According to HSE06+BSE, Li2YO6I [No. 148] has an Eb (lowest direct exciton) of 1.598 eV, an energy of the lowest optically active exciton of 4.183 eV and a refractive index n at 589 nm with electron-hole interaction of 1.956.
According to HSE06+BSE, SrAgAsO4 [No. 63] has an Eb (lowest direct exciton) of 0.771 eV and a refractive index n at 589 nm with electron-hole interaction of 1.916.